Simulation summary

Within r²SCAN, YCuO3 (space group P6_3cm) (remark: has imaginary modes; may be too low, without LO-TO splitting) is found to have a maximum phonon frequency of 750 cm-1.

ZrMn6Sn6 (space group P6/mmm) was studied in r²SCAN, where its maximum phonon frequency equals 270 cm-1, its average phonon frequency equals 140 cm-1, its Debye temperature θD from the average phonon frequency equals 269 K, its largest phonon DOS gap equals 0 cm-1, its zero-point vibrational energy equals 26.1 meV/atom and its mass-specific isochoric heat capacity at 298 K equals 0.274 kJ/(kg K).